First-principles data

triclinic Zn7Au4Ca3 (P-1, triclinic); r2SCAN+SOC; density of states within about 0.4 eV of the Fermi level 0.378 states/eV per atom
orthorhombic Mn2Y3Ge7 (Cmmm, orthorhombic), Si at the Ge position (site 2 of 4), 7.14% Si-doped; HISS; density of states within about 0.4 eV of the Fermi level 0.363 states/eV per atom
tetragonal Ni2YbB2C (I4/mmm, tetragonal), Fe at the Ni position, 25% Fe-doped; r2SCAN+SOC (remark: doubtful: the average over energy may be far from the value at the Fermi level itself, and can even change the other way); density of states within about 0.4 eV of the Fermi level 1.608 states/eV per atom
orthorhombic W14TaZr (Cmmm, orthorhombic), neutral vacant W site (site 2 of 6), 32 atoms/cell; DFT (PBEsol); density of states within about 0.4 eV of the Fermi level 0.539 states/eV per atom
tetragonal AlGa2CuSr (I-4m2, tetragonal), Cd at the Ga position, 1/10 substitution; DFT (PBEsol); density of states within about 0.4 eV of the Fermi level 0.378 states/eV per atom
monoclinic ordered Hf0.5Ti0.5Te2 (P2/m, monoclinic), Y at the Hf position, 1/4 substitution; TASK; density of states within about 0.4 eV of the Fermi level 0.201 states/eV per atom
rocksalt CdO, N at the O position, 1/16 substitution; MS-PBEl; density of states within about 0.4 eV of the Fermi level 0.292 states/eV per atom
tetragonal ordered Hf0.2Ti0.8Zn (P4/mmm, tetragonal); HSE06 hybrid DFT; density of states within about 0.4 eV of the Fermi level 0.377 states/eV per atom
hexagonal BiInTi4N2 (P-6m2, hexagonal), neutral vacant N site, 32 atoms/cell; DFT (PBEsol); density of states within about 0.4 eV of the Fermi level 0.701 states/eV per atom
CaPd6Sn6 (C2/m), In substituting for Sn (site 2 of 3), 1 in 12; HSE06 hybrid DFT; density of states within about 0.4 eV of the Fermi level 0.334 states/eV per atom
triclinic Sc6Ge2PS3 (P-1, triclinic), Se at the S position (site 1 of 2), 1/9 substitution; r2SCAN meta-GGA; density of states within about 0.4 eV of the Fermi level 0.231 states/eV per atom
tetragonal Co2HfB2 (I4/mmm, tetragonal); HSE06 hybrid DFT; density of states within about 0.4 eV of the Fermi level 0.235 states/eV per atom
tetragonal Bi2AuY (P4/mmm, tetragonal), neutral vacant Y site, 32 atoms/cell; DFT (PBEsol); density of states within about 0.4 eV of the Fermi level 0.492 states/eV per atom
rhombohedral Zr2HfSrN4 (R3m, rhombohedral), Pb at the Zr position (site 2 of 2), 1/8 substitution; vdW-DF3-opt1 (remark: doubtful); density of states within about 0.4 eV of the Fermi level 0.244 states/eV per atom
Zr5NiSb3 (P63/mcm), Sc substituting for Zr (8-fold site), 1 in 20; OFR2; density of states within about 0.4 eV of the Fermi level 0.672 states/eV per atom
monoclinic SnPd6Te2 (Cm, monoclinic), Ti at the Sn position, 1/4 substitution; HSE06 hybrid DFT; density of states within about 0.4 eV of the Fermi level 0.338 states/eV per atom